First-principles data

crystal	functional	energy above the quartz form [kJ/mol per T]
SiO<sub>2</sub> of zeolite framework type ATO at a temperature of 264 K and a pressure of 3.5 bar	PBE-D3(BJ)	8.5